Computed values

We ran PBEsol+DMFT on VPtGa (space group No. 194) (remark: not the ground state) and found that its highest long-lived on-site d-electron moment in the paramagnetic (PM) phase is 1.261 μB, its maximum equal-time d-shell moment is 2.248 μB and its mass enhancement factor is 2.168.
We ran PBEsol+DMFT on NbAl2Mn3 (space group P4/mmm) (on the lattice of HfAl2Mn3) and found that its highest long-lived on-site d-electron moment in the paramagnetic (PM) phase is 3.032 μB and its maximum equal-time d-shell moment is 3.291 μB.
We ran PBEsol+DMFT on Al3W2Mo (space group P2/m) and found that its highest long-lived on-site d-electron moment in the paramagnetic (PM) phase is 0.082 μB, its maximum equal-time d-shell moment is 1.720 μB and its mass enhancement factor is 1.027.
When RuPd (space group No. 166) is calculated with PBEsol+DMFT, the highest long-lived on-site d-electron moment in the paramagnetic (PM) phase is 0.289 μB, the maximum equal-time d-shell moment is 1.633 μB and the mass enhancement factor is 1.282.
When Ta$_{2}$NbC$_{2}$Si (space group No. 107) is calculated with PBEsol+DMFT, the highest long-lived on-site d-electron moment in the paramagnetic (PM) phase is 0.000 μB, the maximum equal-time d-shell moment is 1.657 μB and the mass enhancement factor is 1.016.
We ran PBEsol+DMFT on Ca$_{2}$RuN$_{2}$ (space group No. 139) and found that its highest long-lived on-site d-electron moment in the paramagnetic (PM) phase is 0.339 μB, its maximum equal-time d-shell moment is 1.494 μB and its mass enhancement factor is 1.273.
We ran PBEsol+DMFT on CoNiFe (space group No. 44) and found that its highest long-lived on-site d-electron moment in the paramagnetic (PM) phase is 1.994 μB and its maximum equal-time d-shell moment is 2.479 μB.
We ran PBEsol+DMFT on Rh3Ga (space group Pm-3m) and found that its highest long-lived on-site d-electron moment in the paramagnetic (PM) phase is 0.111 μB, its maximum equal-time d-shell moment is 1.253 μB and its mass enhancement factor is 1.193.
We ran PBEsol+DMFT on HfTi$_{3}$S$_{3}$Se$_{5}$ (space group No. 156) and found that its highest long-lived on-site d-electron moment in the paramagnetic (PM) phase is 0.045 μB, its maximum equal-time d-shell moment is 1.461 μB and its mass enhancement factor is 1.109.
We ran PBEsol+DMFT on CoZn (space group No. 221) and found that its highest long-lived on-site d-electron moment in the paramagnetic (PM) phase is 0.452 μB, its maximum equal-time d-shell moment is 1.393 μB and its mass enhancement factor is 1.855.
When Rb2VF4 (space group I4/mmm) is calculated with PBEsol+DMFT, the highest long-lived on-site d-electron moment in the paramagnetic (PM) phase is 2.982 μB and the maximum equal-time d-shell moment is 3.012 μB.
When BaNiRhP$_{2}$ (space group No. 119) is calculated with PBEsol+DMFT, the highest long-lived on-site d-electron moment in the paramagnetic (PM) phase is 0.106 μB, the maximum equal-time d-shell moment is 1.190 μB and the mass enhancement factor is 1.163.
We ran PBEsol+DMFT on Hf6Mo3Tl2In (space group Cmmm) and found that its highest long-lived on-site d-electron moment in the paramagnetic (PM) phase is 0.045 μB, its maximum equal-time d-shell moment is 1.675 μB and its mass enhancement factor is 1.035.
When Hf$_{2}$Ti$_{2}$O (space group No. 123) (-1% axial strain in the [110] direction) is calculated with PBEsol+DMFT, the highest long-lived on-site d-electron moment in the paramagnetic (PM) phase is 0.137 μB, the maximum equal-time d-shell moment is 1.600 μB and the mass enhancement factor is 1.131.
When CaCo2O6 (space group P-31m) is calculated with PBEsol+DMFT, the highest long-lived on-site d-electron moment in the paramagnetic (PM) phase is 1.372 μB, the maximum equal-time d-shell moment is 1.985 μB and the mass enhancement factor is 2.772.
We ran PBEsol+DMFT on ScNiAs (space group F-43m) and found that its highest long-lived on-site d-electron moment in the paramagnetic (PM) phase is 0.000 μB and its maximum equal-time d-shell moment is 0.967 μB.
When NbAu3 (space group Pmmn) is calculated with PBEsol+DMFT, the highest long-lived on-site d-electron moment in the paramagnetic (PM) phase is 0.135 μB, the maximum equal-time d-shell moment is 1.810 μB and the mass enhancement factor is 1.137.
We ran PBEsol+DMFT on Ta$_{2}$MoN$_{3}$ (space group No. 155) (-1% axial strain in the [0001] direction) and found that its highest long-lived on-site d-electron moment in the paramagnetic (PM) phase is 0.107 μB, its maximum equal-time d-shell moment is 1.652 μB and its mass enhancement factor is 1.058.
We ran PBEsol+DMFT on Ta$_{4}$Nb$_{2}$C$_{3}$ (space group No. 157) and found that its highest long-lived on-site d-electron moment in the paramagnetic (PM) phase is 0.063 μB, its maximum equal-time d-shell moment is 1.679 μB and its mass enhancement factor is 1.030.
When CoPt3 (space group Pm-3m) (+1.5% biaxial strain in the (001) plane) is calculated with PBEsol+DMFT, the highest long-lived on-site d-electron moment in the paramagnetic (PM) phase is 1.789 μB and the maximum equal-time d-shell moment is 1.990 μB.
We ran PBEsol+DMFT on NiPd3O4 (space group Fmmm) and found that its highest long-lived on-site d-electron moment in the paramagnetic (PM) phase is 1.796 μB and its maximum equal-time d-shell moment is 1.872 μB.
We ran PBEsol+DMFT on TiCrRu5Ir (space group Amm2) (at 16 GPa) and found that its highest long-lived on-site d-electron moment in the paramagnetic (PM) phase is 0.240 μB, its maximum equal-time d-shell moment is 2.033 μB and its mass enhancement factor is 1.196.
We ran PBEsol+DMFT on ordered Zr$_{0.5}$Ti$_{0.5}$Zn$_{2}$ (space group No. 216) (under biaxial strain of +2.25% in the (001) plane) and found that its highest long-lived on-site d-electron moment in the paramagnetic (PM) phase is 1.160 μB, its maximum equal-time d-shell moment is 1.990 μB and its mass enhancement factor is 1.710.
When ScNbC2 (space group R-3m) (on the lattice of TiNbC2) is calculated with PBEsol+DMFT, the highest long-lived on-site d-electron moment in the paramagnetic (PM) phase is 0.035 μB, the maximum equal-time d-shell moment is 1.626 μB and the mass enhancement factor is 1.012.